Calculated properties

At the HSE06 on r2SCAN geometries level, a Ga atom (bonded to 4 O; 3.78 Å from the defect) at an O vacancy holding one H (charge +1; as H on metal; the missing O was bonded to 3 In and 1 Zn; nearest metals Zn at 2.0 Å, In at 2.0 Å, In at 2.7 Å, In at 3.1 Å and Ga at 3.3 Å) in a-InGaZnO4 obtained at a quenching rate of 3 K ps⁻¹ (remark: such values missed their lab check; a learned potential made the glass) shows a ⁷¹Ga C_Q of -13.3 MHz.